We ran r²SCAN on V₅Ba₅O₁₄ (space group P3̄m1) and found that its magnetisation is 0.034 T. We ran r2SCAN+rVV10 on MnF₅ (space group Pnma) and found that its magnetisation is 0.30 T. When CuTa2O6 (space group P42/mnm) is calculated with r²SCAN, the magnetisation is 0.11 T and the spin polarisation at Fermi level is -100 %. We ran r2SCAN+rVV10 on Ag3PuBr8 (space group R-3m) and found that its magnetisation is 0.10 T and its spin polarisation at Fermi level is 94 %.